- monoclinic HfO2(-111) hydroxylated to 2.3 bridged and 2.3 terminal OH groups/nm², Hf atom (in C6H18HfN3; bonded to 3 N, and to 2 O of the surface) of reacted Hf(NMe2)4 (split into C6H18HfN3 (on Hf and O) and C2H7N (with H from the slab, with no bond to the surface)), surface coverage 0.76 nm⁻²: PBEsol ΔSCF on r2SCAN+rVV10 geometries (remark: not checked against measurements; other products may be lower; less sure for a transition metal in a compound) Hf 4f7/2 chemical shift ΔE_B relative to Hf with 4 N nearest neighbours in Hf(NMe2)4 vapour 0.36 eV
- amorphous SiO2 with 4.1 OH per nm², Hf atom (in C12H14Hf; bonded to 10 C, and to 2 O of the surface) of the adsorbed product of the step O-H* + O-Hf(MeCp)2(OMe)* → (O)2Hf(MeCp)2* + MeOH (earlier: Hf(MeCp)2Me(OMe) binds at O-H and loses Me as CH4), coverage 0.69 per nm²: HSE06 ΔSCF on r2SCAN+rVV10 geometries (remark: not checked against measurements; one small patch, and a learned potential made the glass; the surface is metastable, as it has a lower form; the product may have lower forms; less sure for a transition metal in a compound) core-level Hf 4f7/2 binding-energy shift (relative to Hf bonded to O and 11 C in gaseous Hf(MeCp)2Me(OMe)) 1.18 eV